{"compound": "Nb2CSn MAX phase", "system": "Vac_Nb^{0} center, 32-atom cell", "method": "PBE", "density of electronic states g(E) within roughly 0.4 eV on either side of the Fermi level [states/eV per atom]": 0.511}
{"compound": "TiSTe", "system": "neutral Te vacancy in a sheet, under +3% of biaxial strain in its plane, 36-atom cell", "method": "r²SCAN+D3(BJ)-ATM", "density of electronic states g(E) within roughly 0.4 eV on either side of the Fermi level [states/eV per atom]": 0.372, "near-E_F spin polarization [%]": 35.31, "net spin magnetization integrated over the cell [Bohr magnetons]": 2.009, "maximum local spin moment [Bohr magnetons]": 0.248}
{"compound": "cubic palladium diselenide", "method": "vdW-DF2", "density of electronic states g(E) within roughly 0.4 eV on either side of the Fermi level [states/eV per atom]": 0.637}
{"compound": "TaNbMo2P4", "space_group": "Amm2", "method": "PBE", "remark": "doubtful: it relaxed to a cell whose proportions differ from the given one's by over 8%", "density of electronic states g(E) within roughly 0.4 eV on either side of the Fermi level [states/eV per atom]": 0.438}
{"compound": "Rh2CoNiAl4", "space_group": "P4/mmm", "method": "r²SCAN+rVV10", "density of electronic states g(E) within roughly 0.4 eV on either side of the Fermi level [states/eV per atom]": 0.382, "near-E_F spin polarization [%]": 24.77, "maximum local spin moment [Bohr magnetons]": 0.848}
{"compound": "face-centered cubic platinum", "method": "PBEsol", "density of electronic states g(E) within roughly 0.4 eV on either side of the Fermi level [states/eV per atom]": 1.488}
{"compound": "MoNiP2", "space_group": "P6_3/mmc", "system": "W_Mo center, 1 in 8", "method": "r²SCAN", "density of electronic states g(E) within roughly 0.4 eV on either side of the Fermi level [states/eV per atom]": 0.298}
{"compound": "HfN", "space_group": "Immm", "method": "vdW-DF2", "density of electronic states g(E) within roughly 0.4 eV on either side of the Fermi level [states/eV per atom]": 0.297}